DFT results

| Crystal | Symmetry | System | Theory | Surface energy [J m⁻²] |
|---|---|---|---|---|
| ordered AlP0.2As0.8 (100) surface | I-4 | 8.9 Å film | SevenNet-0 (machine-learned potential) | 1.1 |
| GaAlNAs | P3m1 | (11-20) surface, 10.8 Å film | PBE | 0.0 |